Calculated properties

Formula	Symmetry	Method	Result
C9H5O5Re	P-1	r2SCAN+rVV10	effective mass of electrons at an angle of 4° to the crystallographic b axis 4.6 m₀; electron effective mass along an axis tilted 29 degrees from [1−11] 6.4 m₀; electron effective mass along an axis tilted 5 degrees from [10−1] 17 m₀
C6H18FeHgN4S5Sb2	P-1	r2SCAN+rVV10	electron effective mass along an axis tilted 6 degrees from [1−10] 26 m₀
La2MnRaS5	I4/mcm	r2SCAN+rVV10	effective mass of electrons in the (001) plane 0.49 m₀; electron m* (∥ c) 1.1 m₀
K2CeMgSe4	P2/m	r2SCAN+rVV10	effective electron mass in the b direction 15 m₀
C2H3KN4O4	P21/c	r2SCAN+rVV10	electron effective mass along an axis tilted 8 degrees from [101] 11 m₀; electron effective mass along an axis tilted 6 degrees from [10−1] 25 m₀; effective electron mass in the b direction 48 m₀
Cs4TiS4	P42/nmc	r2SCAN+rVV10	effective mass of electrons in the (001) plane 8.0 m₀; electron m* (∥ c) 15 m₀
BaCl6NaTl	P312	r2SCAN+rVV10	effective mass of electrons in the (001) plane 1.2 m₀; electron m* (∥ c) 0.83 m₀
InMgO4V	P4_122	r2SCAN+U	effective mass of electrons in the (001) plane 0.50 m₀; electron m* (∥ c) 0.47 m₀
Cl3FV2	C2/m	r2SCAN+U+rVV10	effective electron mass in the b direction 3.6 m₀; electron m* (∥ c) 6.8 m₀
LiCuGeS3	P21/m	r2SCAN+rVV10	effective electron mass in the b direction 0.18 m₀; electron effective mass along an axis tilted 22 degrees from [101] 0.54 m₀; electron effective mass along an axis tilted 4 degrees from [10−1] 4.4 m₀
Ag3F7Ni2	I4/mmm	r2SCAN+U	effective mass of electrons in the (001) plane 0.48 m₀; electron m* (∥ c) 0.47 m₀
Co2H9K3	P6_3/mmc	DFT (r2SCAN)	effective mass of electrons in the (001) plane 2.5 m₀; electron m* (∥ c) 1.1 m₀
CH2ClHgN5	P2_1/c	r2SCAN+rVV10	electron effective mass perpendicular to the bc plane 0.35 m₀; electron m* (∥ c) 0.94 m₀; effective electron mass in the b direction 1.4 m₀
Cl7Cs3Ge2	I4/mmm	r2SCAN+rVV10	effective mass of electrons in the (001) plane 0.21 m₀; electron m* (∥ c) 12 m₀
Cs2HfHo2S6	C2/m	r2SCAN+rVV10	effective electron mass in the b direction 0.35 m₀; electron effective mass along an axis tilted 17 degrees from [101] 0.77 m₀; electron effective mass along an axis tilted 3 degrees from [10−1] 1.7 m₀
ClH2KS	Pmma	r2SCAN+rVV10	electron m* (∥ c) 0.47 m₀; effective electron mass in the b direction 0.49 m₀; m_e* along a 0.51 m₀
FO3TlU	P2_1/m	DFT (r2SCAN)	effective electron mass in the b direction 11 m₀; electron effective mass m_e* at 19° from the (001) normal 35 m₀
Ga2MnS3Se	P1	DFT (r2SCAN)	effective mass of electrons at an angle of 5° to the crystallographic b axis 1.3 m₀; electron effective mass along an axis tilted 24 degrees from [011] 3.0 m₀; electron effective mass m* along a direction tilted 10° from the reciprocal axis a* 6.4 m₀
C14H8S2	P2_1/c	r2SCAN+rVV10	m_e* at 2° from a 1.2 m₀; electron effective mass m_e* at 2° from the (001) normal 6.2 m₀; effective electron mass in the b direction 13 m₀
RbTl3(SeO4)2	P-3m1	DFT (r2SCAN)	effective mass of electrons in the (001) plane 0.56 m₀; electron m* (∥ c) 0.40 m₀
CsTlTiO3	Cmcm	DFT (r2SCAN)	electron m* (∥ c) 1.2 m₀; m_e* along a 1.6 m₀; effective electron mass in the b direction 2.9 m₀
InS4U	P2/m	r2SCAN+rVV10	m_e* along a 10 m₀
CaKS4Ta	P2_1/m	r2SCAN+rVV10	effective electron mass in the b direction 0.69 m₀; effective mass of electrons at an angle of 18° to the crystallographic c axis 1.6 m₀; electron effective mass m* along a direction tilted 18° from the reciprocal axis a* 4.3 m₀
lanthanum fluoride selenide	P6_3/mmc	r2SCAN+rVV10	effective mass of electrons in the (001) plane 0.87 m₀; electron m* (∥ c) 1.4 m₀
(C12H14N2)Cl2	P-1	r2SCAN+rVV10	electron effective mass along an axis tilted 22 degrees from [110] 1.3 m₀; electron effective mass along an axis tilted 15 degrees from [011] 2.8 m₀; m_e* at 20° from a 4.6 m₀
CuSc2InS4	Cmcm	DFT (r2SCAN)	m_e* along a 0.38 m₀; effective electron mass in the b direction 1.2 m₀; electron m* (∥ c) 1.4 m₀
FSeTl3	P2_1/m	r2SCAN+rVV10	m_e* at 2° from a 0.18 m₀; effective electron mass in the b direction 0.25 m₀; electron effective mass m_e* at 2° from the (001) normal 0.53 m₀
CrO8P2Sr	P-1	r2SCAN+U	electron effective mass along an axis tilted 16 degrees from [110] 18 m₀; electron effective mass along an axis tilted 14 degrees from [1−1−1] 31 m₀
Cu2O6RhTe	P-1	DFT (r2SCAN)	m_e* at 21° from a 2.8 m₀; electron effective mass along an axis tilted 16 degrees from [1−1−1] 4.3 m₀; m_e* along [01−1] 16 m₀
Cl4PdTl2	P4/mmm	r2SCAN+rVV10	effective mass of electrons in the (001) plane 0.68 m₀; electron m* (∥ c) 3.8 m₀
BrGeO4Pa	C2/m	DFT (r2SCAN)	effective mass of electrons at an angle of 12° to the crystallographic c axis 41 m₀
F7O4Y5	C2	DFT (r2SCAN)	electron effective mass m_e* at 11° from the (001) normal 1.9 m₀; effective electron mass in the b direction 1.9 m₀; m_e* at 11° from a 2.9 m₀